We ran HSE06 (with r²SCAN's spin-orbit coupling added) on monoclinic cesium magnesium telluride (Cs2Mg2Te3) (C2/m) (gap: HSE06, wavelength: 589, thickness: 500) and found that its calculated band gap with spin-orbit coupling is 2.46 eV and its calculated excess of the least direct gap over the band gap with spin-orbit coupling is 0.06 eV.